Calculated properties

## hydroxylated m-HfO2(-111) (2.3 terminal OH/nm², 2.3 bridging OH/nm²), reaction O-H* + MoO2Cl2 → O-MoO2Cl* + HCl at a full inhibitor layer of (dimethylamino)trimethylsilane (bound by SiMe3(NMe2) + H* → SiC3H9* + C2H7N; 3.1 per nm²), less one molecule per cell,, 1.31 nm² cell, gas at 10 Pa
transition-state theory on HSE06-D3(BJ)//r2SCAN+rVV10 results
remark: not checked against measurements; a lower path may exist; from a constrained structure, not a true saddle; the reference layer relaxed to a lower form; the top may be a constrained point on the way into the layer; with estimated vibrations
log10(net TOF / s⁻¹) at 250 °C, without competing reactions: -4.8
log10(net TOF / s⁻¹) at 400 °C, without competing reactions: -0.9
log10(net TOF / s⁻¹) at 550 °C, without competing reactions: 0.7

## H/O/TiN(111) with a full O layer on the next-layer N sites and an H:O ratio of 1:3, H sitting on O, reaction Mo(PhEt)2 → MoC8H10(H)* + C8H10* (addition of the surface's O-H to its PhEt ligand and its Mo, with what it took from the surface in brackets, in which further bonds part too; Mo(PhEt)2 = bis(ethylbenzene)molybdenum), 1.62 nm² cell, gas at 10 Pa
transition-state theory on rev-vdW-DF2//r2SCAN+rVV10 results
remark: this method missed its lab check on sticking probabilities; other bonds change too
log10(net TOF / s⁻¹) at 150 °C, without competing reactions: -10.9
log10(net TOF / s⁻¹) at 250 °C, without competing reactions: -9.1
log10(net TOF / s⁻¹) at 350 °C, without competing reactions: -7.8
log10(net TOF / s⁻¹) at 450 °C, without competing reactions: -6.9

## clean (111) facet of Cu, reaction Mo(PhEt)2 → MoC8H10* + C8H10* (Mo(PhEt)2 = bis(ethylbenzene)molybdenum), 1.48 nm² cell, gas at 10 Pa
transition-state theory on rev-vdW-DF2//r2SCAN+rVV10 results
remark: this method missed its lab check on sticking probabilities; a by-product's leaving isn't counted; a structure isn't fully relaxed; crowded by its periodic images; the adsorbed molecule is an ion; the path was followed in a higher electronic state; the product can fall back, so it assumes a further step that takes 1 s; the saddle may be that of another motion; with estimated vibrations
log10(net TOF / s⁻¹) at 150 °C, without competing reactions: -5.2
log10(net TOF / s⁻¹) at 250 °C, without competing reactions: -3.3
log10(net TOF / s⁻¹) at 350 °C, without competing reactions: -4.1
log10(net TOF / s⁻¹) at 450 °C, without competing reactions: -5.2

## amorphous SiO2 with 4.1 OH per 100 Å² of surface, reaction [C6H5O3P]H* + HfCl4 → [C6H5O3P]HfCl3* + HCl at a full inhibitor layer of phenylphosphonic acid (bound by PhPO3H2 + OH* → PC6H6O3* + H2O; 3.4 per nm²), less one molecule per cell,, 1.45 nm² cell, gas at 10 Pa
transition-state theory on HSE06-D3(BJ)//r2SCAN+rVV10 results
remark: not checked against measurements; from a constrained structure, not a true saddle; one patch of a glass that a learned potential made; the constraint may raise the top; the products lie above the transition state; the slab has a lower form; with estimated vibrations
log10(net TOF / s⁻¹) at 150 °C, without competing reactions: 4.1
log10(net TOF / s⁻¹) at 250 °C, without competing reactions: 4.1
log10(net TOF / s⁻¹) at 350 °C, without competing reactions: 4.1

## bare W(110), reaction [C4H9S]* + AlEt3 → Et* + [C4H9S]AlEt2 (AlEt3 = triethylaluminium) at a full inhibitor layer of butanethiol (bound by BuSH → C4H9S* + ½ H2; 6.1 per nm²), 1.48 nm² cell, gas at 10 Pa
transition-state theory on r2SCAN+rVV10 results
remark: not checked against measurements; an inhibitor lifts off the surface, over an unknown barrier; from a constrained structure, not a true saddle; the final products' energy is unknown; with estimated vibrations
log10(net TOF / s⁻¹) at 150 °C, without competing reactions: -46.8
log10(net TOF / s⁻¹) at 250 °C, without competing reactions: -38.5
log10(net TOF / s⁻¹) at 350 °C, without competing reactions: -32.8